First-principles data

With r²SCAN+D3(BJ), we obtain for In<sub>3</sub>PSb<sub>2</sub> (Imm2) a K<sub>0</sub> of 52 GPa. With PBEsol, we obtain for chalcopyrite ZnSiAs<sub>2</sub> ((001) biaxial strain, ε = -3%) (remark: without LO-TO splitting) an ω<sub>max</sub>(Γ) of 407 1/cm. Calculations on a nanosheet of SnSSe (biaxial in-plane strain ε = +1%) with CHGNet 0.3.0 (machine-learned potential) (remark: without LO-TO splitting) yield an ω<sub>max</sub>(Γ) of 250 1/cm. Calculations on InGaN2 (P3m1) with GFN1-xTB (tight binding) yield a Voigt–Reuss–Hill shear modulus of 37.67 GPa, an E<sub>VRH</sub> of 98.62 GPa, an elastic modulus C<sub>11</sub> of 137.0 GPa, an elastic modulus C<sub>12</sub> of 59.60 GPa, an elastic modulus C<sub>13</sub> of 54.58 GPa and an elastic modulus C<sub>33</sub> of 165.4 GPa. In experiments on unstrained GaN (zincblende, F-43m), the band gap is 3.3 eV (0 K, direct). With PBE+D3(BJ), we obtain for zincblende GaN ((001) biaxial strain, ε = +0.75%) a calculated minimum direct band gap of 1.475 eV. Calculations on AlIn<sub>2</sub>ScN<sub>4</sub> (Pmmm) with PBE yield a lattice parameter along the a axis of 3.188 Å, a lattice constant b of 4.583 Å, a unit cell dimension c of 6.368 Å, a volumetric mass density of 6.383 g cm⁻³ and a mean NN distance of 2.224 Å. Calculations on a nanosheet of BiSbSeTe<sub>2</sub> with LDA yield an electron affinity χ of 4.60 eV. Calculations on a nanosheet of Sn<sub>3</sub>Se<sub>5</sub>S with PBEsol (remark: doubtful) yield an electron affinity χ of 5.22 eV.